Relaxed structures from a DFT study of Fe on B's site at the As core of the 90° Shockley partial in BAs (F-43m)

They can include metastable forms and reference structures, such as a clean host or a free molecule. Learned potentials proposed many of the starting structures, and made any amorphous part.

The defect in the dipole's cell (As288B287Fe, net moment 3 μB), relaxed in r2SCAN:
576
Lattice="16.5858 -16.6472 0.0114 18.557 16.6472 -0.0169 0 0 13.5337" pbc="T T T"
As 17.326 -14.203 0.036
B 19.241 -13.499 0.032
As 13.288 -11.428 0.02
As 19.147 -11.428 0.022
B 15.239 -10.733 0.022
B 21.065 -10.715 0.015
As 9.284 -8.667 0.011
As 21.028 -8.664 0.011
As 15.202 -8.648 0.017
B 17.158 -7.966 0.017
As 22.961 -5.954 0.001
As 17.174 -5.888 0.017
B 24.902 -5.335 0.008
B 7.258 -5.168 0.012
B 13.263 -5.169 0.012
B 19.134 -5.208 0.014
As 24.904 -3.32 0.005
As 30.596 -3.175 0.023
As 7.189 -3.074 0.008
As 13.342 -3.08 0.014
As 19.214 -3.133 0.019
B 21.177 -2.46 0.016
B 3.212 -2.429 0.033
B 15.354 -2.412 0.016
As 21.367 -0.382 0.034
As 32.278 -0.359 0.043
As 15.578 -0.336 0.029
B 23.346 0.256 0.043
B 17.563 0.351 0.016
As 23.762 2.332 0.008
As 17.803 2.425 0.015
As 29.986 2.409 0.021
As 6.49 2.487 0.012
As 12.07 2.553 0.025
B 19.795 3.113 0.015
B 31.935 3.136 0.012
B 14.006 3.178 0.012
As 14.082 5.231 0.008
As 19.9 5.192 0.011
B 16.025 5.907 0.009
B 21.884 5.869 0.012
B 27.852 5.86 -0.003
As 16.053 7.971 0.008
As 21.911 7.959 0.008
B 12.186 8.647 0.004
B 17.995 8.663 0.007
B 23.879 8.654 0.006
As 12.166 10.695 0.007
As 17.971 10.738 0.008
As 23.859 10.754 0.004
B 14.084 11.406 0.005
B 19.912 11.433 0.008
As 19.83 13.512 0.013
B 15.911 14.196 0.014
As 2.989 -0.336 0.08
B 30.284 0.321 0.071
B 0.996 0.355 0.057
B 6.742 0.392 0.086
B 11.608 0.569 0.299
B 9.953 0.563 0.996
As 9.328 2.54 1.532
As 10.304 -3.001 1.595
B 7.363 5.958 1.647
As 14.401 -14.205 1.721
B 16.331 -13.499 1.723
As 16.232 -11.425 1.715
As 22.037 -11.402 1.698
B 12.279 -10.737 1.71
B 18.169 -10.735 1.712
As 18.13 -8.662 1.708
As 23.926 -8.658 1.679
As 12.25 -8.641 1.702
B 8.293 -7.959 1.707
B 14.218 -7.952 1.71
B 20.07 -7.975 1.705
B 25.873 -8.014 1.694
As 25.86 -5.986 1.698
As 14.232 -5.861 1.711
As 20.081 -5.911 1.705
As 8.291 -5.833 1.698
B 27.768 -5.261 1.702
B 16.21 -5.189 1.711
B 22.026 -5.247 1.698
B 10.28 -5.12 1.654
As 22.087 -3.186 1.703
As 27.72 -3.196 1.704
As 4.24 -3.102 1.724
As 16.291 -3.108 1.717
B 24.033 -2.564 1.703
B 29.619 -2.486 1.707
B 6.199 -2.365 1.734
B 12.385 -2.351 1.689
B 18.275 -2.428 1.713
As 24.268 -0.507 1.705
As 18.462 -0.35 1.721
As 29.252 -0.438 1.709
Fe 26.683 0.11 1.703
B 20.442 0.334 1.712
B 14.697 0.365 1.734
B 33.222 0.354 1.713
As 14.907 2.443 1.706
As 20.748 2.404 1.705
As 26.913 2.445 1.698
As 3.638 2.453 1.717
B 16.869 3.126 1.708
B 22.795 3.063 1.703
B 28.931 3.103 1.7
B 5.519 3.19 1.695
B 11.182 3.301 1.687
As 16.972 5.202 1.701
As 22.87 5.158 1.699
As 28.872 5.19 1.695
As 11.206 5.308 1.691
B 24.872 5.825 1.697
B 13.145 5.937 1.695
B 18.935 5.891 1.701
As 13.155 7.979 1.693
As 18.968 7.97 1.699
As 24.883 7.952 1.694
B 15.087 8.666 1.696
B 20.928 8.661 1.698
As 15.059 10.728 1.695
As 20.908 10.747 1.7
B 16.985 11.428 1.697
B 22.864 11.457 1.698
As 16.9 13.5 1.698
B 18.82 14.203 1.7
As 18.606 16.297 1.71
As 12.732 -0.278 1.772
B 3.964 0.374 1.782
As 6.03 -0.267 1.875
As 9.85 -0.233 3.032
B 9.401 -2.297 3.296
B 30.286 0.321 3.347
B 8.353 3.271 3.254
As 8.33 5.295 3.317
As 17.325 -14.202 3.416
B 19.24 -13.495 3.415
As 13.288 -11.431 3.402
As 19.146 -11.427 3.404
B 15.239 -10.735 3.405
B 21.068 -10.728 3.397
As 9.283 -8.668 3.4
As 15.203 -8.651 3.401
As 21.03 -8.672 3.394
B 17.158 -7.968 3.4
B 22.963 -7.995 3.379
B 11.253 -7.941 3.39
As 22.96 -5.956 3.389
As 17.176 -5.89 3.4
As 11.258 -5.824 3.374
B 24.902 -5.338 3.39
B 13.251 -5.154 3.403
B 19.134 -5.208 3.398
B 7.308 -5.109 3.4
As 24.903 -3.322 3.4
As 30.598 -3.174 3.39
As 13.309 -3.058 3.414
As 19.217 -3.133 3.398
As 7.296 -2.971 3.397
B 21.178 -2.46 3.393
B 3.194 -2.432 3.408
B 15.336 -2.405 3.414
As 21.368 -0.382 3.383
As 32.282 -0.359 3.383
As 2.963 -0.339 3.426
B 23.345 0.254 3.368
B 0.984 0.356 3.411
B 11.792 0.396 3.449
B 17.55 0.352 3.429
As 23.762 2.331 3.396
As 17.803 2.427 3.402
As 29.986 2.408 3.383
As 12.033 2.484 3.376
As 6.469 2.553 3.4
B 25.874 3.001 3.415
B 13.983 3.142 3.394
B 19.796 3.115 3.395
B 31.935 3.135 3.391
As 25.859 5.13 3.411
As 14.07 5.211 3.385
As 19.902 5.195 3.391
B 16.018 5.894 3.391
B 21.889 5.874 3.387
B 27.852 5.86 3.391
B 10.254 5.962 3.376
As 10.25 7.988 3.382
As 16.047 7.964 3.386
As 21.919 7.969 3.387
B 12.188 8.653 3.378
B 17.991 8.658 3.389
B 23.894 8.673 3.384
As 12.168 10.698 3.376
As 17.966 10.734 3.388
As 23.887 10.786 3.384
B 14.085 11.408 3.385
B 19.906 11.429 3.389
As 19.819 13.508 3.389
B 15.914 14.197 3.382
B 26.793 -2.617 3.488
As 15.55 -0.329 3.453
B 6.922 0.558 3.698
As 26.479 -0.625 3.835
B 8.568 0.552 4.407
As 9.194 2.52 4.933
As 10.291 -3 5.046
As 24.231 -0.58 4.989
B 7.37 5.947 5.034
As 14.393 -14.212 5.105
B 16.327 -13.506 5.107
As 16.23 -11.429 5.1
As 22.034 -11.393 5.096
B 12.283 -10.741 5.093
B 18.167 -10.737 5.097
As 18.128 -8.665 5.093
As 23.932 -8.66 5.067
As 12.252 -8.645 5.083
B 8.29 -7.959 5.091
B 14.219 -7.955 5.091
B 20.067 -7.978 5.087
B 25.871 -8 5.084
As 25.868 -5.971 5.09
As 14.236 -5.866 5.089
As 20.078 -5.917 5.089
As 8.289 -5.838 5.089
B 22.018 -5.253 5.082
B 27.808 -5.325 5.098
B 16.215 -5.191 5.092
B 10.273 -5.12 5.071
As 27.791 -3.301 5.113
As 22.068 -3.203 5.087
As 4.219 -3.119 5.09
As 16.304 -3.112 5.095
B 23.997 -2.597 5.08
B 29.646 -2.496 5.088
B 6.158 -2.368 5.087
B 18.29 -2.427 5.093
B 12.337 -2.345 5.126
As 18.502 -0.35 5.101
As 29.49 -0.393 5.076
B 20.484 0.338 5.085
B 33.216 0.347 5.086
B 3.844 0.37 5.131
As 26.998 2.344 5.114
As 14.893 2.443 5.096
As 20.751 2.411 5.083
As 3.634 2.46 5.097
B 16.866 3.122 5.091
B 22.779 3.079 5.07
B 28.963 3.094 5.092
B 5.522 3.209 5.096
B 11.133 3.175 5.062
As 11.179 5.235 5.062
As 16.97 5.2 5.084
As 22.863 5.17 5.078
As 28.882 5.182 5.082
B 13.125 5.902 5.072
B 18.935 5.886 5.083
B 24.856 5.862 5.081
As 13.146 7.956 5.068
As 18.967 7.966 5.081
As 24.875 7.969 5.079
B 15.082 8.649 5.075
B 20.927 8.654 5.08
As 15.06 10.712 5.071
As 20.904 10.74 5.079
B 16.985 11.425 5.077
B 22.856 11.444 5.076
As 16.904 13.501 5.076
B 18.826 14.203 5.082
As 18.622 16.298 5.089
As 5.795 -0.285 5.178
As 12.501 -0.256 5.249
B 27.539 0.3 5.234
B 14.581 0.372 5.157
As 8.672 -0.265 6.412
B 9.137 -2.328 6.672
B 23.453 0.29 6.744
As 23.761 2.36 6.745
B 8.348 3.251 6.665
As 8.321 5.279 6.72
As 17.329 -14.203 6.801
B 19.242 -13.497 6.799
As 13.285 -11.439 6.789
As 19.15 -11.424 6.789
B 15.236 -10.736 6.791
B 21.068 -10.709 6.783
As 9.283 -8.673 6.783
As 15.201 -8.652 6.786
As 21.035 -8.655 6.779
B 11.255 -7.957 6.772
B 17.158 -7.965 6.785
B 22.971 -7.975 6.762
As 17.177 -5.886 6.786
As 22.978 -5.929 6.771
As 11.27 -5.848 6.755
B 24.92 -5.283 6.78
B 7.256 -5.166 6.779
B 13.261 -5.17 6.781
B 19.138 -5.203 6.783
As 24.951 -3.239 6.78
As 30.628 -3.202 6.768
As 7.187 -3.074 6.775
As 13.343 -3.081 6.782
As 19.223 -3.127 6.787
B 26.882 -2.611 6.799
B 21.19 -2.452 6.779
B 3.211 -2.429 6.797
B 15.356 -2.412 6.785
As 21.43 -0.377 6.755
As 32.321 -0.367 6.793
As 2.988 -0.337 6.842
As 15.587 -0.336 6.802
B 30.358 0.298 6.792
B 0.995 0.355 6.816
B 17.581 0.351 6.791
As 17.81 2.425 6.783
As 29.993 2.374 6.788
As 6.49 2.486 6.779
As 12.07 2.552 6.792
B 25.835 3.022 6.751
B 19.804 3.11 6.78
B 31.935 3.127 6.786
B 14.006 3.179 6.778
As 25.853 5.138 6.759
As 14.083 5.231 6.771
As 19.901 5.19 6.777
B 27.844 5.849 6.768
B 10.251 5.94 6.753
B 16.025 5.907 6.773
B 21.885 5.865 6.775
As 10.25 7.972 6.757
As 16.053 7.972 6.77
As 21.911 7.958 6.774
B 12.197 8.62 6.765
B 17.996 8.663 6.771
B 23.877 8.658 6.772
As 12.187 10.652 6.766
As 17.971 10.738 6.77
As 23.857 10.756 6.771
B 14.098 11.385 6.762
B 19.912 11.433 6.772
As 19.829 13.511 6.775
B 15.932 14.187 6.771
B 6.74 0.392 6.852
As 27.156 -0.602 6.958
B 11.608 0.568 7.066
B 9.952 0.562 7.763
As 9.327 2.538 8.299
As 23.928 -8.656 8.446
B 10.279 -5.12 8.421
As 10.304 -3.001 8.362
B 7.363 5.96 8.413
As 14.411 -14.211 8.488
B 16.336 -13.499 8.489
As 16.236 -11.425 8.481
As 22.038 -11.401 8.465
B 12.257 -10.778 8.477
B 18.172 -10.731 8.479
As 12.236 -8.665 8.469
As 18.135 -8.657 8.475
B 8.292 -7.957 8.474
B 14.209 -7.965 8.477
B 20.077 -7.963 8.472
B 25.87 -8.01 8.461
As 25.867 -5.98 8.465
As 14.228 -5.869 8.478
As 20.094 -5.897 8.472
As 8.29 -5.833 8.465
B 27.807 -5.358 8.47
B 16.21 -5.191 8.478
B 22.044 -5.22 8.465
As 27.807 -3.347 8.47
As 22.117 -3.15 8.469
As 4.237 -3.101 8.491
As 16.296 -3.108 8.484
B 29.688 -2.574 8.473
B 24.071 -2.494 8.47
B 6.196 -2.365 8.501
B 12.385 -2.35 8.455
B 18.285 -2.426 8.48
As 29.438 -0.54 8.476
As 18.508 -0.352 8.488
As 24.28 -0.418 8.471
As 12.733 -0.278 8.539
B 20.526 0.335 8.479
B 26.204 0.28 8.468
B 33.241 0.348 8.48
B 3.959 0.374 8.548
B 14.699 0.367 8.501
As 26.748 2.313 8.467
As 14.909 2.445 8.473
As 20.766 2.407 8.472
As 3.638 2.454 8.484
B 28.88 2.974 8.467
B 16.873 3.128 8.475
B 22.802 3.063 8.469
B 5.518 3.19 8.462
B 11.182 3.299 8.453
As 28.833 5.119 8.462
As 16.972 5.203 8.468
As 22.871 5.16 8.466
As 11.208 5.304 8.458
B 24.867 5.841 8.464
B 13.148 5.928 8.461
B 18.936 5.89 8.468
As 13.163 7.964 8.46
As 18.967 7.97 8.466
As 24.879 7.96 8.461
B 15.091 8.66 8.463
B 20.927 8.66 8.465
As 15.068 10.719 8.463
As 20.907 10.747 8.466
B 16.991 11.423 8.464
B 22.861 11.458 8.465
As 16.91 13.494 8.464
B 18.826 14.202 8.467
As 18.618 16.296 8.477
As 6.026 -0.267 8.642
As 9.849 -0.233 9.798
As 27.163 -0.599 9.976
B 8.352 3.27 10.02
B 22.971 -7.978 10.144
As 11.257 -5.827 10.138
B 26.882 -2.609 10.142
B 9.4 -2.297 10.062
As 29.994 2.373 10.149
As 12.033 2.483 10.142
As 8.33 5.293 10.083
B 10.253 5.959 10.141
As 10.252 7.983 10.146
As 17.328 -14.202 10.184
B 19.242 -13.493 10.182
As 13.285 -11.442 10.167
As 19.149 -11.424 10.171
B 15.237 -10.738 10.17
B 21.072 -10.722 10.162
As 9.282 -8.674 10.162
As 15.202 -8.654 10.166
As 21.038 -8.662 10.16
B 17.159 -7.967 10.166
B 11.25 -7.946 10.155
As 17.179 -5.888 10.165
As 22.978 -5.931 10.153
B 24.92 -5.284 10.153
B 13.25 -5.155 10.169
B 19.139 -5.203 10.163
B 7.307 -5.107 10.166
As 24.951 -3.239 10.157
As 30.629 -3.201 10.179
As 13.31 -3.058 10.179
As 19.226 -3.126 10.165
As 7.294 -2.97 10.164
B 21.193 -2.451 10.164
B 3.193 -2.433 10.178
B 15.338 -2.405 10.178
As 21.433 -0.377 10.196
As 32.326 -0.367 10.165
As 2.962 -0.34 10.198
As 15.559 -0.329 10.214
B 23.456 0.29 10.2
B 30.363 0.297 10.16
B 0.981 0.356 10.185
B 11.791 0.396 10.215
B 17.568 0.353 10.189
As 17.81 2.427 10.167
As 23.762 2.361 10.193
As 6.468 2.552 10.167
B 25.835 3.023 10.182
B 13.983 3.142 10.162
B 19.805 3.112 10.164
B 31.936 3.125 10.151
As 25.853 5.138 10.169
As 14.07 5.211 10.156
As 19.904 5.193 10.159
B 27.845 5.849 10.154
B 16.018 5.895 10.159
B 21.89 5.872 10.158
As 16.047 7.965 10.157
As 21.919 7.969 10.155
B 12.198 8.626 10.152
B 17.991 8.658 10.158
B 23.892 8.677 10.151
As 12.188 10.656 10.152
As 17.966 10.734 10.159
As 23.885 10.788 10.151
B 14.099 11.388 10.162
B 19.905 11.429 10.158
As 19.818 13.507 10.16
B 15.935 14.188 10.159
B 6.921 0.558 10.465
B 8.567 0.552 11.173
B 27.542 0.302 11.705
As 9.194 2.52 11.699
As 23.932 -8.66 11.83
As 12.252 -8.645 11.847
B 25.872 -7.999 11.842
As 25.868 -5.97 11.844
B 22.019 -5.253 11.847
B 27.808 -5.324 11.842
B 10.273 -5.12 11.835
As 27.791 -3.299 11.828
As 10.291 -3 11.811
As 26.998 2.345 11.82
B 28.963 3.094 11.842
B 11.132 3.175 11.829
As 11.18 5.235 11.83
As 28.882 5.182 11.841
B 7.37 5.948 11.798
B 13.125 5.901 11.847
B 24.856 5.863 11.845
As 13.146 7.955 11.849
As 18.967 7.966 11.849
As 24.875 7.969 11.843
B 20.927 8.654 11.848
As 20.904 10.74 11.847
B 22.856 11.444 11.845
As 14.394 -14.212 11.872
B 16.327 -13.506 11.873
As 16.23 -11.429 11.865
As 22.035 -11.393 11.862
B 12.283 -10.741 11.856
B 18.167 -10.737 11.863
As 18.128 -8.664 11.858
B 8.29 -7.959 11.854
B 14.219 -7.954 11.856
B 20.067 -7.978 11.852
As 14.236 -5.866 11.854
As 20.078 -5.916 11.853
As 8.289 -5.838 11.853
B 16.215 -5.191 11.857
As 22.069 -3.202 11.852
As 4.219 -3.119 11.859
As 16.304 -3.112 11.859
B 23.998 -2.596 11.86
B 29.647 -2.495 11.858
B 6.158 -2.368 11.855
B 18.29 -2.426 11.857
B 12.337 -2.345 11.891
As 18.502 -0.35 11.866
As 29.491 -0.393 11.873
As 5.795 -0.286 11.947
B 20.485 0.339 11.866
B 33.216 0.347 11.88
B 3.844 0.371 11.901
B 14.58 0.373 11.918
As 14.893 2.443 11.862
As 20.751 2.411 11.861
As 3.634 2.46 11.864
B 16.866 3.122 11.856
B 22.78 3.08 11.868
B 5.523 3.209 11.863
As 16.97 5.2 11.852
As 22.863 5.171 11.855
B 18.935 5.886 11.851
B 15.083 8.649 11.851
As 15.06 10.712 11.854
B 16.985 11.425 11.852
As 16.904 13.501 11.857
B 18.826 14.203 11.858
As 18.622 16.298 11.872
As 24.233 -0.579 11.954
As 12.501 -0.256 12.012
As 26.48 -0.621 13.102
As 8.673 -0.264 13.179
B 9.139 -2.328 13.438
B 8.349 3.252 13.431
B 11.258 -7.952 13.536
B 22.962 -7.991 13.526
As 11.271 -5.845 13.519
B 26.793 -2.614 13.454
B 25.874 3.005 13.518
As 25.859 5.133 13.515
As 8.322 5.281 13.486
B 10.251 5.944 13.518
As 10.248 7.978 13.521
